{"compound": "clean distorted cubic TaN(100) surface with an adsorbed Sb_3 cluster", "system": "unreacted with the surface", "method": "PBEsol", "remark": "the same calculation in r2SCAN+rVV10 missed its lab check; a soft, vacancy-free slab, unlike the real crystal", "energy of the heaped or upright form less the flat-lying form [eV]": 1.44}
{"compound": "a 6-atom Ag cluster on bare monoclinic HfO2(-111)", "system": "unreacted with the surface", "method": "rev-vdW-DF2", "remark": "the same calculation in r2SCAN+rVV10 missed its lab check; the flat form isn't level", "energy of the heaped or upright form less the flat-lying form [eV]": -0.08}
{"compound": "Ta_5/ML-WSe2 (ML = monolayer)", "system": "unreacted with the surface", "method": "PBEsol", "remark": "the same calculation in r2SCAN+rVV10 missed its lab check; rests on an intact structure that is metastable against reacting with the surface; the flat form isn't level", "energy of the heaped or upright form less the flat-lying form [eV]": -2.20}
{"compound": "W_6 cluster on the clean TaC(100) surface", "system": "unreacted with the surface", "method": "RPBE", "remark": "the same calculation in r2SCAN+rVV10 missed its lab check; a larger cell may hold a lower, longer shape", "energy of the heaped or upright form less the flat-lying form [eV]": 0.40}